Simulation summary

Ag$_{8}$GeS$_{6}$ in Pna2$_{1}$; r2SCAN meta-GGA; shear modulus μ: 12 GPa; Young modulus: 35 GPa
BiMn$_{2}$O$_{6}$P in Pnma; r2SCAN+U; mass density: 5.61 g cm⁻³; energy above the convex hull of competing phases: -13 meV per atom
Cd$_{2}$OS in I$\bar{4}$2d; r2SCAN meta-GGA; mass density: 5.59 g cm⁻³; energy above the convex hull of competing phases: 72 meV per atom; E$_{coh}$ per atom: 2.95 eV atom⁻¹
Ba$_{3}$CdO$_{4}$(0001) in R$\bar{3}$c; r2SCAN meta-GGA; surface energy γ: 0.41 J/m²
Cu2GeTeS2 in Cc; r2SCAN meta-GGA; mass density: 5.18 g cm⁻³; energy above the convex hull of competing phases: 64 meV per atom; E$_{coh}$ per atom: 3.57 eV atom⁻¹
FeMn$_{2}$O$_{6}$Ta in R3; r2SCAN meta-GGA (remark: without scattering by spins); BTE-calculated LTC along the a axis at 300 K using r2SCAN: 4.26 W m-1 K-1; r2SCAN lattice thermal conductivity κ$_{L}$ in the b direction at 300 K from the phonon Boltzmann equation: 4.26 W m-1 K-1; lattice thermal conductivity along [001] at 300 K obtained by solving the BTE with r2SCAN force constants: 4.37 W m-1 K-1; mean κ$_{lat}$ at 300 K with no phonon–isotope scattering (r2SCAN phonon BTE): 4.29 W m-1 K-1; highest directional κ$_{L}$ at 300 K (r2SCAN): 4.37 W m-1 K-1
YRhO3 in Pnma; r2SCAN meta-GGA (remark: or more); maximum directional electron effective mass: 50 m₀
MgTe(100) in Fm$\bar{3}$m; r2SCAN meta-GGA; surface energy γ: 0.28 J/m²
VOF2 in Cc; r2SCAN+U (remark: the magnetic order is undecided); largest site-resolved magnetic moment: 0.78 μ_B; magnetization: 0.24 T; energy change from FM to the most stable non-FM ordering: 0.0 meV per magnetic atom
Cu$_{2}$GaInS$_{4}$ in I$\bar{4}$; r2SCANh; calculated VBM–CBM gap: 1.55 eV
Ag$_{6}$F$_{12}$P in R$\bar{3}$; r2SCAN meta-GGA (remark: the magnetic order is undecided); magnetic moment: 0.05 μB/atom
CaGeSe2 in Pm; strained cells' levels (r2SCAN, without spin-orbit coupling); valence-band deformation potential: 3.1 eV